Simulation summary

Q: What does LC-ωPBE-D3(BJ)/SMD//B3LYP-D4 with no outer waters give for the aqueous equilibrium [In(H2O)6]³⁺ + NH2OH ⇌ [In(NH2OH)(H2O)5]³⁺ + H2O (ligand, in any protonation state: hydroxylamine) (remark: the same calculation in ωB97M-V/SMD missed its lab check; the method's mean absolute error on like measurements is 8.8 log units)?
A: The log K for binding at 25 °C is 4.1.

Q: What does r2SCAN+rVV10//rev-vdW-DF2 give for the reaction Rh(cod)* → Rh(cyclo[CH2CH2CHCHCH2CHCHCH])* + H* on Rh(111) (cod: 1,5-cyclooctadiene) (remark: the same calculation in rev-vdW-DF2 missed its lab check; the slab's lower magnetic state isn't used)?
A: The activation barrier relative to the adsorbed reactant is 0.90 eV.

Task: estimate the HSE06 (relaxed in HSE06) result for H_i in a-In-Ga-Zn-O (In:Ga:Zn = 4:2:3) (168-atom supercell, sample 2) (remark: a learned potential made the glass; the activation energy is too high, to judge by measurements).
Answer: migration energy for long-range transport measured from the global-minimum site, charge state +1 1.48 eV

Task: estimate the PBEsol on r2SCAN geometries result for Ta vacancy (V_Ta) in amorphous Ta$_{39}$Al$_{14}$N$_{47}$ (site-averaged) (remark: not checked against measurements; a learned potential made the glass; sites were chosen for an easy hop of the host's atom).
Answer: E$_{form}$ with bulk Ta as the reference 2.95 eV